W Σ5(310) grain boundary with S at interstitial site 1; PET-MAD (a learned potential); GB segregation energy E_seg per defect -3.13 eV; grain boundary excess volume 0.746 Å
F-doped W Σ7(123) grain boundary (interstitial site 1); LDA (VASP, on a learned potential's structure); GB segregation energy E_seg per defect -3.03 eV
Mo Σ5(310) grain boundary with O at interstitial site 1; PET-MAD (a learned potential); GB segregation energy E_seg per defect -2.05 eV; grain boundary excess volume 0.346 Å
Ru (10-11) GB with C segregated to interstice 1 and S to the expanded substitutional site (2-fold simulation cell); PET-MAD (a learned potential); GB segregation energy E_seg per defect -0.213 eV; grain boundary excess volume 0.821 Å
W Σ5(210) grain boundary with B at interstitial site 1; PET-MAD (a learned potential); GB segregation energy E_seg per defect -4.37 eV; grain boundary excess volume 0.424 Å
a (10-11) grain boundary in Ru with O in hole 1 and O in hole 2 and O in hole 3 and O for its tight atom, in a 4-fold cell; PET-MAD (a learned potential); GB segregation energy E_seg per defect -0.694 eV; boundary energy γ -0.444 J/m2; grain boundary excess volume 0.667 Å
Σ17(410) grain boundary in Mo with B at interstitial site 1; LDA (Quantum ESPRESSO, on a learned potential's structure); GB segregation energy E_seg per defect -3.76 eV; boundary energy γ 0.588 J/m2
Σ5 twist (100) grain boundary in Mo, second form, with S in hole 1; PET-MAD (a learned potential); GB segregation energy E_seg per defect -2.32 eV; boundary energy γ 1.53 J/m2; grain boundary excess volume 0.372 Å